{"formula": "(100) Co5Cu2 surface", "sg": "No. 71", "case": "film thickness 6.2 Å", "xc": "PBEsol", "density of electronic states g(E) within roughly 0.2 eV on either side of the Fermi level [states/eV per atom]": 1.097, "largest atomic spin magnetic moment [μ_B]": 1.907}
{"formula": "CaTaNO2", "sg": "No. 140", "case": "neutral calcium on the tantalum site (Ca_Ta), 40-site supercell, all Δμ = 0 relative to the elemental phases", "xc": "r²SCAN", "formation enthalpy [eV]": 7.03}
{"formula": "TaMo2S6", "sg": "No. 8", "case": "2D sheet, 2 monolayers", "xc": "r²SCAN+D3(BJ)", "work function Φ [eV]": 6.00}
{"formula": "RuGa", "sg": "No. 123", "case": "indium substituting for gallium (In_Ga), -1.5% equibiaxial strain parallel to (001), In doping level 6.25%", "xc": "MGGAC", "density of electronic states g(E) within roughly 0.4 eV on either side of the Fermi level [states/eV per atom]": 0.758}
{"formula": "InSiTe3", "sg": "No. 162", "xc": "DD-r²SCANH", "calculated largest gap near EF [eV]": 1.115, "calculated highest occupied to lowest unoccupied eigenvalue gap [eV]": 1.115}
{"formula": "ordered MoS0.25SeTe0.75", "sg": "No. 8", "case": "neutral sulfur on the molybdenum site (S_Mo) (next to 2 Se and 4 Te), 24-site supercell, all Δμ = 0 relative to the elemental phases", "xc": "BEEF-vdW", "remark": "doubtful: it includes the strain energy of another functional's geometry", "formation enthalpy [eV]": 3.59}
{"formula": "kesterite Cu2ZnSnSe4", "sg": "I-4", "case": "W substituting for Sn, 1 in 5", "xc": "SCAN+rVV10", "net spin magnetic moment per cell [μ_B]": 2, "largest atomic spin magnetic moment [μ_B]": 1.357}
{"formula": "TaTe5", "sg": "Cmcm", "xc": "TM", "density of electronic states g(E) within roughly 0.4 eV on either side of the Fermi level [states/eV per atom]": 0.449}
{"formula": "Ti6AlCdP", "sg": "No. 190", "xc": "r²SCAN", "formation energy per atom [eV/atom]": -0.46}
{"formula": "(110) BaLa3 surface", "sg": "No. 123", "case": "film thickness 7.9 Å", "xc": "r²SCAN", "density of electronic states g(E) within roughly 0.2 eV on either side of the Fermi level [states/eV per atom]": 1.661}
{"formula": "Sc7Ge2Te2", "sg": "No. 44", "xc": "HSE06", "density of electronic states g(E) within roughly 0.4 eV on either side of the Fermi level [states/eV per atom]": 0.622}
{"formula": "Fe4Pt4Ni", "sg": "No. 139", "xc": "OFR2", "density of electronic states g(E) within roughly 0.2 eV on either side of the Fermi level [states/eV per atom]": 0.977, "DOS spin polarization near EF [%]": -55.30, "largest atomic spin magnetic moment [μ_B]": 2.912}
{"formula": "Ti2HfIr2CoAlGa", "sg": "No. 24", "xc": "r²SCAN", "density of electronic states g(E) within roughly 0.4 eV on either side of the Fermi level [states/eV per atom]": 0.675, "mixing enthalpy with respect to P-4m2 Ti2HfIr2CoAl2 and P-4m2 Ti2HfIr2CoGa2 [meV/atom]": 2.868}
{"formula": "Cs2TlCl5", "sg": "I4mm", "case": "(100) surface, 19.3 Å film", "xc": "LDA", "electron affinity (EA) [eV]": 4.78}
{"formula": "Y6PSe3S2", "sg": "No. 12", "xc": "r²SCAN", "a-axis length [Å]": 6.908, "lattice constant b [Å]": 11.97, "lattice parameter c [Å]": 7.027, "density ρ [g/cc]": 5.236, "average nearest-neighbor distance [Å]": 2.775, "angle between the a and c axes of the conventional cell [°]": 109.1}
{"formula": "(11-20) SrCuAs surface", "sg": "No. 194", "case": "film thickness 6.3 Å", "xc": "r²SCAN+SOC", "calculated lowest direct band-gap energy E_dir [eV]": 0.455}
{"formula": "V4Mo5", "sg": "No. 139", "xc": "HSEsol", "calculated band-gap energy [eV]": 0.00}
{"formula": "(10-10) Ti3Co2Ga3 surface", "sg": "No. 189", "case": "film thickness 5.7 Å", "xc": "LDA", "density of electronic states g(E) within roughly 0.2 eV on either side of the Fermi level [states/eV per atom]": 0.800}
{"formula": "CsK2ScP2O8", "sg": "No. 164", "case": "neutral vacancy on the potassium sublattice (V_K), 28-atom simulation cell", "xc": "r²SCAN+rVV10", "net spin magnetic moment per cell [μ_B]": 1, "largest atomic spin magnetic moment [μ_B]": 0.138}
{"formula": "TiSiGe", "sg": "No. 13", "xc": "PBEsol", "density of electronic states g(E) within roughly 0.4 eV on either side of the Fermi level [states/eV per atom]": 0.371}
{"formula": "(110) Nb4Ir5Zn surface", "sg": "No. 123", "case": "film thickness 8.1 Å", "xc": "HSE06", "work function Φ [eV]": 4.55}
{"formula": "Ti4MnTe4", "sg": "No. 87", "xc": "PBEsol", "formation energy per atom [eV/atom]": -0.65}
{"formula": "monoclinic InVO4", "sg": "No. 12", "case": "thallium substituting for indium (Tl_In) (site 1 of 2), on 1 of 4 sublattice sites", "xc": "HSE06", "substitutional energy [eV]": 2.78}
{"formula": "Ag5InSn", "sg": "No. 123", "case": "neutral tin on the silver site (Sn_Ag) (12-fold site), 28-atom simulation cell", "xc": "HSE06", "remark": "doubtful", "density of electronic states g(E) within roughly 0.4 eV on either side of the Fermi level [states/eV per atom]": 0.280}